formula  system  functional  remark  apparent activation energy relative to the gas-phase reactant [eV]
reaction Rh(MeCp)(chd)* → Rh(chd)* + (MeCp)* on Rh(111) precovered with 7.6 CO per nm²  1.57 nm² cell, chd: 1,3-cyclohexadiene  rev-vdW-DF2  this method missed its lab check on clean surfaces' barriers; any barrier to entering the layer is left out; the saddle is mainly another motion than the bond's breaking  -1.72